DFT results

* reaction Ru(acac)2(CO)2* → Ru(CH3C(O)CHC(CH2)O)(acac)(CO)2* + H* on Ru(10-15), acac: acetylacetonate: optB88-vdW//rev-vdW-DF2 (remark: this method puts whole depositions too far uphill) reaction energy for separately adsorbed reactants and products -1.92 eV
* Mo (110), bare, reaction [C6H17N2Si]* + Mo(cht)(CO)3 → [C6H17N2Si]Mo(cht)(CO)2* + CO (Mo(cht)(CO)3 = tricarbonyl(cycloheptatriene)molybdenum) at a full inhibitor layer of bis(dimethylamino)dimethylsilane (bound by SiMe2(NMe2)2 → SiC6H17N2* + ½ H2; 2.0 per nm²), cell footprint 1.54 nm²: rev-vdW-DF2//r2SCAN+rVV10 (remark: not checked against measurements) reaction energy before product desorption, relative to the separated reactants 0.89 eV, reaction energy from the separated reactants to the separated products 1.02 eV